Simulation summary

With DD-PBE0 on HSE06 geometries, we obtain for a substitutional Zn impurity at the Si site (Zn$_\text{Si}$) in zinc-blende SiC (3C polytype, charge +1, spin 3/2, about Td symmetry, nucleus: C with 3 Si at 1.87 Å and 1 Zn at 2.07 Å, with the most spin, mean of 4 alike) an isotropic HFCC for ¹³C of 9.91 MHz, a ¹³C anisotropic hyperfine parameter b (A∥ = a + 2b) of 11.6 MHz and a spin density integrated over the atom's Voronoi cell of 0.407 electrons.
Calculations on Li on C's site in C (space group Fd-3m) (charge 0, spin 3/2, about C3v symmetry, nucleus: C with 4 C at 1.53 to 1.55 Å, 2.33 Å from the atom with the most spin, mean of 3 alike) with hybrid DFT (HSE06) yield an isotropic HFCC for ¹³C of 11.2 MHz, a ¹³C anisotropic hyperfine parameter b (A∥ = a + 2b) of 2.08 MHz, a spin density integrated over the atom's Voronoi cell of 0.044 electrons, an atomic s spin population ρ$_{s}$ (PAW sphere) of 0.005 electrons and a net p-electron spin within the atom's projector augmented-wave sphere of 0.029 electrons.